DFT results

We ran SevenNet-0 (machine-learned potential) on monoclinic Al4Sc3Si4Y (space group No. 8) and found that its bulk modulus is 91 GPa.
We ran vdW-DF-C09 on NiAs-type BaO and found that its volume is 20.1 Å³ per atom.
When rhombohedral AuBiTe2 (space group No. 166) is calculated with DFT-PBEsol, the bulk modulus is 34 GPa.
We ran DFT-PBEsol on rhombohedral AlB2Ga2N5 (space group No. 160) and found that its theoretical smallest direct gap is 3.145 eV.
We ran PBEsol+DMFT on tetragonal Si2Ti2V (space group No. 127) and found that its largest lasting moment of a d shell in the paramagnet is 0.301 μB, its largest instantaneous moment of a d shell is 1.943 μB and its mass enhancement of the quasiparticles is 1.263.
We ran HSE06+D3(BJ) on trigonal NbSSe3W (space group No. 156) and found that its lowest optical phonon at the zone centre (negative if imaginary) is 30.38 cm⁻¹.
When hexagonal MgSnZn (space group No. 194) is calculated with DFT-r2SCAN, the volume is 20.4 Å³ per atom.
We ran DFT-r2SCAN on orthorhombic MoPt3 (space group No. 59) ((100) in-plane biaxial strain of +1.6%) and found that its lattice constant a is 4.509 Å, its lattice constant b is 5.569 Å, its lattice constant c is 4.933 Å, its density is 18.27 g/cm³, its mean distance to the nearest neighbour is 2.736 Å and its shortest distance from Pt to its first shell of neighbours is 2.715 Å.
We ran r2SCAN+rVV10 on Pt4Mg3In5 (space group P-43m) and found that its density of states within about 0.4 eV of the Fermi level is 0.426 states/eV per atom.
When trigonal La4O9Y2 (space group No. 164) is calculated with DFT-r2SCAN, the formation energy is -3.71 eV per atom.
We ran DFT-r2SCAN on trigonal Cu3FeN6Si6 (space group No. 162) and found that its lowest optical phonon at the zone centre (negative if imaginary) is -68.91 cm⁻¹.
We ran DFT-HSE06 on tetragonal CaCu3Si (space group No. 107) (lattice parameters set to CaPt3Si values) and found that its density of states within about 0.2 eV of the Fermi level is 0.376 states/eV per atom.